[PBEsol] Li5In4 [P-3m1], (11-20) surface, 7.1 Å film: density of states within about 0.2 eV of the Fermi energy = 0.371 states/eV per atom
[PBEsol] ScZrCu2 [P4/mmm]: lattice parameter a = 3.176 angstrom, cell length c = 6.577 angstrom, density = 6.590 g/cm^3, mean nearest-neighbour distance = 2.771 angstrom, shortest interatomic distance = 2.758 angstrom